Computed values

| formula | symmetry | case | functional | remark | result |
|---|---|---|---|---|---|
| thermal ALD of Mo5Si3 on Si-terminated Mo5Si3(110) from MoH2Cp2, then SiCl4, then H2 | - | doses: 10 Pa for 2 s then 100 Pa for 10 s then 100 Pa for 10 s, with 5 s purges | a mean-field microkinetic model on r2SCAN+rVV10//rev-vdW-DF2 (worse than guessing on published processes) | this model missed its lab check; the model has no sink for the precursor's carbon, so any that stays limits growth; some by-products' volatility is assumed; no growth of Mo5Si3; that may be false, as this functional puts deposition too far uphill | net Mo loading per cycle at T = 100 °C 0.00 atoms/nm²; net Si loading per cycle at T = 100 °C 0.00 atoms/nm²; net Mo loading per cycle at T = 200 °C 0.00 atoms/nm²; net Si loading per cycle at T = 200 °C 0.00 atoms/nm²; net Mo loading per cycle at T = 300 °C 0.00 atoms/nm²; net Si loading per cycle at T = 300 °C 0.00 atoms/nm² |
| reaction AlH(N(CH3)2)* → AlH* + N(CH3)2* on Al/Cu-terminated η2-CuAl(001) (axes b < c < a) | - | - | rev-vdW-DF2 | this method missed its lab check | intrinsic activation energy of the surface step, from the adsorbed reactant 1.00 eV |
| reactant complex of the gas-phase reaction MoH2Cp2 + Si(NH2)(OSiH3)3 → MoH(NHSi(OSiH3)3)Cp2 + H2 | - | singlet; second reactant: a molecular model of an amino group on oxide; surface modeled: silicon oxynitride | PBE0-D3(BJ)//ωB97X-D3(BJ) | not checked against measurements | 298 K enthalpy referenced to the isolated reactants -39.7 kJ/mol |
| amorphous Ga2O3 | - | O atom (bonded to 3 Ga; 3.00 Å from the defect) at interstitial H (charge -1; as a hydroxyl; nearest metals Ga at 2.4 Å, Ga at 2.4 Å, Ga at 2.9 Å, Ga at 3.3 Å and Ga at 3.4 Å) | HSE06 on r2SCAN geometries | such values missed their lab check; a learned potential made the glass; metals trap two of the electrons; includes a lasting rearrangement of the glass | ¹⁷O quadrupole coupling C_Q (eQV_zz/h) 4.56 MHz |
| Ni₂Si (nickel silicide) | Pnma, no. 62 | randomly located carbon interstitial defects (C_i), 6.2 defects per 100 lattice sites | LDA on PBEsol geometries | - | density of states at the Fermi level 0.44 states/(eV atom) |
| ZnInGaO4 | R3m | Cr on In's site, ordered model, neutral, 3 unpaired electrons, 1e20 defects/cm³ | PBEsol (partly with r2SCAN force constants) + T-matrix and Boltzmann transport | the same calculation in r2SCAN missed its lab check; leaves out scattering by the defect's spin or reorientation; the real, disordered material conducts heat much less well | average phonon-defect relaxation rate 1/τ at 3 THz, mass mismatch only 11 ns⁻¹ |
| a-InGaZnO (In:Ga:Zn = 1:2:1) | - | O atom (bonded to 1 In and 2 Ga; 2.73 Å from the defect) at an O vacancy holding two H (charge +2; as one H on metal and a hydroxyl; the missing O was bonded to 2 In, 1 Ga and 1 Zn; nearest metals Zn at 2.0 Å, In at 2.2 Å, In at 2.3 Å, Ga at 2.5 Å and In at 3.4 Å) | r2SCAN | not checked against measurements; a learned potential made the glass; without the cell's charged background, about 0.2 eV higher per unit of positive charge; with the core hole its sign may differ | initial-state chemical shift of the O 1s binding energy from its mean in the defect-free film 0.61 eV; ΔE_B(O 1s, initial state) with respect to the same site in the defect-free cell 0.54 eV |
| amorphous GeS2 | - | reaction S-S + HCl → S-Cl + H-S of one molecule with one S-S bond, at one 2.06 Å bond picked for a low transition state, with the attacked S bonded to 1 S and 1 Ge, and the leaving S to 2 S at an angle of 107° to the bond | rev-vdW-DF2 on r2SCAN+rVV10 geometries | not checked against measurements; a learned potential made the glass | reactant complex energy with respect to the isolated molecule and the empty glass -0.11 eV |
| reaction Mo(CH2CHCH2)Cp(CO)2* → MoCp(CO)2* + CH2CHCH2* on Mo(110) precovered with 9.1 CO per nm² | - | surface cell area 1.75 nm² | optB88-vdW//rev-vdW-DF2 | the same calculation in rev-vdW-DF2 missed its lab check on clean surfaces' barriers; the barrier may be far too high, as the path may not begin at the reactant's lowest pose; any barrier to entering the layer is left out | transition-state energy relative to the gas-phase reactant -1.69 eV |
| a-HfO₂ with OH coverage of 6.7 nm⁻² | - | Cl atom (in AlCl2; bonded to Al) of the adsorbed product of the step O-H* + AlCl3 → O-AlCl2* + HCl, θ = 0.84 nm⁻² | r2SCAN on r2SCAN+rVV10 geometries | one small patch, and a learned potential made the glass; the product may have lower forms | ground-state Bader charge of Cl -0.83 e; q_Bader(Cl) with the core hole (hole charge included) 0.03 e; adsorbate Bader electron gain in the core-hole state (overstates charge transfer) 0.11 |
| ZnS with 4.17% cation-site Cd doping in the layered-hexagonal (h-BN-type) phase, layers held planar | - | zero pressure, one Zn₄₆Cd₂S₄₈ SQS | PBEsol | the same calculation in HSE06 missed its lab check | calculated bandgap energy (counting any defect levels) 1.2 eV |
| B-Nb₂O₅ | - | N_O, 8f site, 2-fold Nb coordination, ⟨d⟩ = 1.94 Å | r2SCAN | this charge state isn't settled | distance between N and its nearest neighbor O in the +7 charge state 1.20 angstrom; off-centre displacement of the N atom at charge +7 2.74 angstrom; distance between N and its nearest neighbor O in the +5 charge state 1.22 angstrom; off-centre displacement of the N atom at charge +5 1.78 angstrom; distance between N and its nearest neighbor O in the +2 charge state 1.29 angstrom; off-centre displacement of the N atom at charge +2 0.81 angstrom |
| gas-phase protolysis of the aluminum complex Al(CH₃CH(CH₃)O)(CH₃)₂ by CH₃SH to give Al(CH₃S)(CH₃)₂ + CH₃CH(CH₃)OH | - | - | transition-state theory with Eckart tunneling on r2SCAN-D4//ωB97X-D3(BJ) | the same calculation in ωB97M-V missed its lab check on rates; overstated, as the saddle lies below the reactants | log₁₀ of the rate coefficient in cm³ molecule⁻¹ s⁻¹ at 100 °C in the high-pressure limit -13.9; log₁₀ of the rate coefficient in cm³ molecule⁻¹ s⁻¹ at 200 °C in the high-pressure limit -12.9; log₁₀ of the rate coefficient in cm³ molecule⁻¹ s⁻¹ at 300 °C in the high-pressure limit -12.5; log₁₀ of the rate coefficient in cm³ molecule⁻¹ s⁻¹ at 400 °C in the high-pressure limit -12.7 |
| In₂O₃ in the amorphous phase | - | O atom (of a hydroxyl; neighbours In at 2.32 Å (which has 6 O), In at 2.32 Å (5 O), In at 2.38 Å (5 O); H at 0.977 Å; 0.98 Å from the defect) at an O vacancy holding two H (charge +2; as one H on metal and a hydroxyl; the missing O was bonded to 4 In; nearest metals In at 2.1 Å, In at 2.1 Å, In at 2.4 Å, In at 2.6 Å and In at 3.5 Å) | r2SCAN | such values missed their lab check; a learned potential made the glass | ¹⁷O quadrupole coupling C_Q (eQV_zz/h) -5.40 MHz; quadrupolar asymmetry parameter η_Q 0.56 |
| cassiterite (SnO₂) | - | Cd_Sn, charge -1, spin 1/2, about C2h symmetry, nucleus: O with 2 Sn at 2.04 Å and 1 Cd at 2.15 Å, with the most spin, mean of 2 alike | r2SCAN on HSE06 geometries | in a test radical the isotropic part was over 25% off the all-electron value | a_iso(¹⁷O) -53.9 MHz; anisotropic part b of the ¹⁷O hyperfine interaction (A∥ = a_iso + 2b) -38.7 MHz |
| missing In atom near the Al₂O₃/InP(001) interface, In-terminated on the InP side | - | 9.4 Å into the InP from interface 2, the lower cation-terminated (001) face of InP against Al2O3, at a site bonded to 4 P, Fermi level at the VBM of InP, against tetragonal In | HISS | one site in one model; a hybrid's energy for a metal is a doubtful reference; not checked against measurements | formation energy, charge state -2 6.79 eV; formation energy, charge state -3 8.11 eV |
| InAlP2 | P-4m2 | interstitial Ar | DD-RSH-CAM | the carriers may be the host's own; a lower state may be missing; this method missed its lab check | highest stable defect charge state 2 e; lowest thermodynamically stable charge state 0.00 e |
| F-43m phase of ZnTe with Cu-for-Zn substitution at 6.25% of the Zn positions (doping level 1.1×10²¹ cm⁻³) | - | non-SOC calculation, ordered array of charge-neutral dopants, undoped r2SCAN+rVV10 cell parameters | LAK on r2SCAN geometries | the same calculation in HSE06 missed its lab check | calculated E_g(charged) − E_g(neutral) for the undoped host with as many holes in jellium 0.005 eV; blue shift of the absorption edge of the undoped host at the same hole concentration in jellium 0.458 eV; optical effective mass m*_opt of the dopant-free host with as many holes and a uniform neutralizing background 0.552 mₑ; unscreened plasma energy of the undoped host at the same hole concentration with a jellium background 1.67 eV |
| wurtzite GaN | P63mc | Mn on Ga's site next to a vacancy of N, charge +1, spin 2, about Cs symmetry, nucleus: N with 1 Mn at 1.93 Å and 3 Ga at 1.98 Å, 1.93 Å from the atom with the most spin | r2SCAN on HSE06 geometries | in a test radical the isotropic part was over 25% off the all-electron value | ¹⁴N isotropic hyperfine coupling constant -1.98 MHz; ¹⁴N anisotropic hyperfine constant b (A∥ = a + 2b) -1.50 MHz |
| polar orthorhombic (Pca21) ZrO2 with Ce on 12.5% of the cation sites | - | clamped to the polar phase's (111) plane at -2% biaxial strain, in its own lowest orientation, one quasi-random Zr28Ce4O64 cell | r2SCAN+rVV10 | - | Ce effective coordination number 6.8; mean bond length at Ce sites 2.263 angstrom; Zr effective coordination number 6.7; mean bond length at Zr sites 2.137 angstrom; O effective coordination number 3.4; mean bond length at O sites 2.147 angstrom |
| Al₂O₃/GaN(0001) interface | - | Ga atom (bonded to 2 N at 1.92 to 1.95 Å and 2 O at 1.93 to 1.97 Å; 1.8 Å from the defect's centre; 0.9 Å into the GaN from the interface at the Ga face (0001) of GaN) at an N vacancy (charge +3; 1.5 Å into the GaN from the interface at the Ga face (0001) of GaN) in a stack | r2SCAN ΔSCF on HSE06 geometries | atoms' shifts narrowly missed their lab check; one small model of the interface; the glass has partly ordered; includes a wider rearrangement of the stack; atoms move off their sites | Ga 2p core-level shift relative to the same atom in the defect-free structure 1.67 eV |
| reaction CH4* → CH3* + H* on Si-terminated MnP-type RhSi(011) (axes b < a < c) precovered with 8.8 CH3 per nm² | - | surface cell area 1.58 nm² | harmonic transition-state theory on rev-vdW-DF2 | this method missed its lab check on clean surfaces' barriers; the layer rearranges into a lower form than its reference; the layer has a lower arrangement that the search missed; the barrier may be too high, as the path starts above the reactants' lowest state; counts from the reactant's rearranged layer; the top may be too high, as its layer is in a higher form than the reactant's; the search may have missed a lower arrangement of the layer; the barrier may be too low, as DFT didn't follow the whole path | log10 of the forward rate constant in s⁻¹ at 200 °C -9.7; log10 of the forward rate constant in s⁻¹ at 300 °C -6.5; log10 of the forward rate constant in s⁻¹ at 400 °C -4.1 |
| a-InGaZnO (In:Ga:Zn = 5:1:6) | - | O atom (neighbours Zn at 1.91 Å (which has 4 O), Zn at 1.97 Å (5 O), Zn at 2.05 Å (5 O), In at 2.06 Å (5 O)), defect-free, melt-quenched sample 5 | LAK ΔSCF on r2SCAN geometries | not checked against measurements; a learned potential made the glass | core-electron binding energy shift ΔCEBE of O 1s from the O mean in the defect-free film 0.15 eV |
| the aqueous cleavage of the Si-C bond of SiF3-C(SiH3)3 (a cluster model of SiC or SiCO) by F⁻ | - | 3 further explicit waters, etchant at 1 mol/L, associative path | LC-ωPBE-D3(BJ)/SMD//B3LYP-D4 | this method missed its lab check; no saddle was found, so a constrained structure stands in for it; in ωB97M-V/SMD it lies below a neighboring minimum, so is no barrier from that side | ΔG of TS1 for Si-F bond formation at 25 °C with respect to the separate reactants 41.8 kJ/mol |
| an NbOI2-type monolayer of ZrOI2 | - | relaxed from a polar start | PBEsol with spin-orbit coupling | not checked against measurements; it has no polar well | E_v(Γ) vs. top-surface vacuum level -5.601 eV; conduction band minimum at Γ relative to the top vacuum level -4.734 eV |
| CoSi₂ (cobalt silicide) | Fm3̄m, no. 225 | (111) cleavage through a layer of interstitial C, fluorite-type structure, 2.05 C per nm² (1 per 4 primitive surface cells), charge-neutral cell, cleaved between atomic planes 1.53 Å apart, Si-terminated on both sides | RPBE on rescaled r2SCAN geometries | not checked against measurements | E_seg per C atom (bulk → relaxed cleavage surface, negative values weaken cohesion) -0.92 eV; relaxed (W_sep − W_sep,pure)/W_sep,pure -11.2 %; relaxed cleavage energy (sum over both faces) 2.33 J m-2 |
| amorphous Ga-Zn oxide (Ga:Zn = 5:1) | - | Ga atom (bonded to 4 O; 3.05 Å from the defect) at interstitial H (charge +1; as a hydroxyl; nearest metals Ga at 2.4 Å, Ga at 2.5 Å, Ga at 2.5 Å, Zn at 3.0 Å and Ga at 3.1 Å) | HSE06 on r2SCAN geometries | such values missed their lab check; a learned potential made the glass | quadrupole interaction constant C_Q of the ⁷¹Ga nucleus -12.1 MHz |
| •N≡Si2Ga center near the Si₃N₄ interface with polar GaN surfaces | - | a-Si₃N₄/GaN(0001) Ga-face, interface 1, 1.3 Å into the a-Si₃N₄ | HSE06 | one site in one model; shallow levels aren't counted; the carrier is trapped on other atoms nearby | equilibrium charge state with E_F = E_VBM of GaN 1 e; lowest-energy charge state with the Fermi level at the GaN CBM -1 e |
| Ti | P6₃/mmc, no. 194 | substitutional Ga on the Ti site at the maximum of the generalized stacking fault energy (GSFE) curve for 1/3[1̄21̄0] slip on the (101̄0) plane | r2SCAN | this method probably overstates the magnetism | m_Ga at the fault-plane nearest site 0.01 μB; magnetic moment of Ga far from the fault 0.00 μB |
| water attack on cluster-modeled SiGe (Si(GeH₃)(OH)₂-GeH₃) with Si-Ge bond rupture in aqueous solution | - | microsolvated by 2 additional waters, in pure water, associative channel | LC-ωPBE-D3(BJ)/SMD//B3LYP-D4 | this method missed its lab check; ωB97M-V's barriers for Ge and SiGe are far above those from measured etch rates | Gibbs free energy barrier at 25 °C (largest rise from the reactants or any preceding minimum) 90.9 kJ/mol; base-10 logarithm of the per-bond Eyring rate (s⁻¹) in neat water at 25 °C -3.1 |
| α-Al₂O₃ | R3̄c, no. 167 | C_O–Mg_Al pair, charge -1, spin 1, about C1 symmetry, nucleus: Al with 5 O at 1.85 to 2.00 Å and 1 C at 1.93 Å, 1.93 Å from the atom with the most spin | DD-PBE0 on HSE06 geometries | the isotropic part lacks core polarization | isotropic hyperfine parameter a for ²⁷Al 26.0 MHz; ²⁷Al dipolar hyperfine coupling b (A_∥ = a_iso + 2b) 5.21 MHz |
| low-cristobalite SiO₂(101) covered with OCH₃ at an areal density of 4.9 nm⁻² | - | O atom (in CO; bonded to C) of reacted CO (turned into C2H3O (with CH3 from the slab, on O)), θ = 0.61 nm⁻² | HSE06 ΔSCF on r2SCAN+rVV10 geometries | its lab check passed, but had no case like this; other products may be lower | O 1s core ionization energy (relative to the vacuum level of the surface with no adsorbate, calibrated using one experimental peak) 536.58 eV; O 1s chemical shift referenced to the substrate's own O 1s line -0.22 eV |